First-principles data

[DFT-HSE06] tetragonal rutile SnO₂, Mn_Sn, ground-state structure at each charge state q (remark: the supercell may bias an open shell's anisotropy; not checked against measurements): biaxial strain coefficient of the formation energy ((001) plane, tensile strain positive) in charge state -1, Fermi energy at the valence-band maximum = 21 meV/%, dE_f/dε (uniaxial stress ∥ [100], tensile ε > 0, q = -1, EF = E_VBM) = 4 meV/%
[r²SCAN+rVV10] clean copper (111) surface, reaction Hf(OtBu)4 → Hf(OtBu)3* + OtBu* (Hf(OtBu)4 = tetrakis(tert-butoxo)hafnium) at a full inhibitor layer of 3-hexyne (bound by hexyne → C6H9* + ½ H2; 2.7 per nm²), less one molecule per cell,, 1.48 nm² supercell (remark: the inhibitors move aside, over an unknown barrier): d(Hf–O) of the reacting pair at the TS = 3.69 Å, d(O–Cu) of the reacting pair at the TS = 1.93 Å
[DFT-PBEsol] a-InGaZnO₄ with 6.9 surface OH sites per nm², band of the O-H stretch of OH bonded to Ga and In (2 modes per cell), cell area 1.2 nm² (remark: not checked against measurements; one small patch, and a learned potential made the glass; rough, from few k-points): infrared band strength per cell, summed over the two in-plane axes = 51 km/mol
[PBEsol on r²SCAN geometries] nickel silicide NiSi (Pnma, No. 62), Co_Ni, chemical-potential range limited by precipitation of the pure elements or by vacancies forming spontaneously, without other compounds as competing phases (remark: not checked against measurements): solution energy of Co under Ni-rich conditions, relative to bulk Co = -0.21 eV, solution energy of Co under Si-rich conditions, relative to bulk Co = -1.40 eV
[scalar-relativistic r²SCAN] an isolated pair of neutral Al and Kr atoms, lowest electronic state found, positive if the Kr end is positive: dipole moment at a separation of 0.2 Å = -0.07 D, dipole moment at a separation of 0.25 Å = 2.25 D, dipole moment at a separation of 0.3 Å = -0.76 D, dipole moment at a separation of 0.35 Å = 1.59 D, dipole moment at a separation of 0.4 Å = 1.88 D, dipole moment at a separation of 0.45 Å = 2.16 D
[ωB97M-V/SMD//B3LYP-D4] H₂SO₅-mediated oxidation of the silicon model compound SiH(SiH₃)₂–H at the Si–H bond in aqueous solution, extra explicit H2O: 3, etchant: 1 M and preassociated, oxidation: single-step (remark: this method missed its lab check; B3LYP-D4 and ωB97M-V disagree, so the saddle may be misplaced; probably too high, as this functional overestimates saddles with a long O-O bond): ΔE‡_elec(gas) contribution to ΔG‡ (25 °C) = 104.3 kJ mol⁻¹, continuum solvation contribution to the Gibbs energy of activation at 25 °C = -2.5 kJ mol⁻¹, ZPE part of the Gibbs barrier (25 °C) = -4.8 kJ mol⁻¹, finite-temperature enthalpy correction to the Gibbs free energy barrier (without ZPVE) at 25 °C = 2.8 kJ mol⁻¹, −TΔS‡ at 25 °C = 45.1 kJ mol⁻¹
[r²SCAN+rVV10] perovskite BaTiO₃:Hf (5 Hf_Ti per 8 f.u.), one quasi-random cell, stress-free, space group Amm2, pseudocubic axes a ≤ b ≤ c (remark: not checked against measurements; includes local shifts around the defects): site-averaged Ti polar displacement δa = 0.000 Å, b component of the average Ti polar displacement = 0.107 Å, average polar displacement of Ti along c = 0.107 Å
[harmonic transition-state theory on r²SCAN+rVV10//rev-vdW-DF2] the reaction CHCH(CH)O* + O* → CHCH(C)O* + OH* on Ir(211) (remark: the same calculation in rev-vdW-DF2 missed its lab check on barriers): log10 of the site-normalized forward rate constant in s⁻¹ at unit coverages, 200 °C = -3.7, log10 of the site-normalized forward rate constant in s⁻¹ at unit coverages, 300 °C = -0.8, log10 of the site-normalized forward rate constant in s⁻¹ at unit coverages, 400 °C = 1.3, log10 of the reverse reaction rate per site in s⁻¹ at unit coverages and 300 °C = 0.2
[PBE0-D3(BJ)//ωB97X-D3(BJ)] the gas-phase dissociative electron attachment e⁻ + Nb(OH)4 → Nb(OH)3⁻ + OH (remark: not checked against measurements): 0 K thermochemical threshold energy = 4.09 eV
[ωB97M-V//PBE0-D3(BJ)] gas-phase reaction AlCl2(StBu) → AlCl2(SH) + Me2C=CH2 (remark: not checked against measurements): reaction enthalpy change, ΔH_rxn (298 K) = 69.5 kJ mol⁻¹, ΔG_rxn at 298 K and 1 bar = 13 kJ mol⁻¹, ΔG_rxn at 500 K and 1 bar = -27 kJ mol⁻¹, ΔG_rxn at 700 K and 1 bar = -67 kJ mol⁻¹
[transition-state theory on r²SCAN+rVV10] SiOCN glass (H atomic fraction 11%, model stoichiometry Si₄₀O₄₀N₁₈C₁₀H₁₄), reaction Si-N + NH3 → Si-NH2 + H-N of one molecule with one Si-N bond, attack on Si with 1 O, 2 N and 1 C ligands, at one bond of length 1.8 Å selected for a low TS, leaving N bridging 3 Si at 111° and 131° relative to the bond (remark: not checked against measurements; the glass is a bond-switching model; other bonds change too; rough, as the saddle's unstable mode wasn't resolved; no tunnelling or back reaction): common logarithm of the rate per bond in s⁻¹ at sorption equilibrium with 1 bar of gas at 400 °C = 1.0, common logarithm of the rate per bond in s⁻¹ at sorption equilibrium with 1 bar of gas at 900 °C = 2.6
[ωB97M(2)//PBE0-D3(BJ)] gas-phase reaction Sr(OEt)2 → Sr(OH)(OEt) + C2H4 (remark: not checked against measurements): one-step activation enthalpy at 298 K = 253.3 kJ mol⁻¹
[DFT-r2SCAN] manganese atom replacing nickel at the Σ3 [11̄0](112) symmetric tilt grain boundary in NiAl of CsCl type, on a Ni site at a distance of 2.4 Å from the grain boundary plane, 1 solute atom per 0.80 nm² of boundary (remark: not checked against measurements): ΔE_seg from a substitutional site in bulk NiAl (negative = attractive) = -0.04 eV
[r²SCAN+rVV10] unsupported (112) nanosheet comprising 8 cationic layers of t-Hf₀.₅Zr₀.₅O₂ (P42/nmc), 1 H₂O adsorbed on each side of the slab per 37 Å² cell, Hf and Zr on alternating planes, indexed to a 3.6 × 3.6 × 5.2 Å bulk cell (remark: not checked against measurements; it may have no barrier to the lower form; sensitive to the arrangement of H; only metastable; the k-mesh can miss a band edge): electron affinity (E_vac − bulk EC), higher-E_vac face = 3.18 eV, bulk-based EA of the surface with the lower E_vac = 2.96 eV
[RPBE] a single Rh adatom on bare θ-TaN(0001), ending in Ta (remark: the same calculation in r2SCAN+rVV10 missed its lab check on barriers): Ed (hopping, easiest direction) = 0.427 eV
[LC-ωPBE-D3(BJ)/SMD//B3LYP-D4] aqueous oxidation of the Si-Si bond of SiH(OH)-SiH2 in the ring SiH(OH)(SiH2)3 (a cluster model of amorphous silicon) by HO2⁻, 3 additional explicit water molecules, 1 M etchant, stepwise oxidation (remark: this method missed its lab check): Gibbs free energy of association of the separated reactants into the reactant complex at 25 °C = -7.4 kJ mol⁻¹, relative Gibbs energy of TS1 (Si-O formation, 25 °C, separated reactants taken as zero) = 16.3 kJ mol⁻¹, ΔG(separated reactants → intermediate adduct) at 25 °C = -0.3 kJ mol⁻¹, ΔG‡ of TS2 for Si–O formation with Si–Si cleavage, O–O cleavage and H transfer at 25 °C, measured from the separated reactants = 18.9 kJ mol⁻¹, Gibbs free energy of the product complex relative to the separated reactants at 25 °C = -563.8 kJ mol⁻¹